| formula | case | theory | remark | stable charge with the Fermi level at the VBM of amorphous InGaZnO4 [e] | stable charge with the Fermi level at the CBM of amorphous InGaZnO4 [e] |
|---|---|---|---|---|---|
| Fe substituting for Ga near the a-SiO2/a-InGaZnO4 interface | 2.6 Å into the amorphous InGaZnO4 from interface 1 | HISS | one site in one model; shallow levels aren't counted | 2 | 0.00 |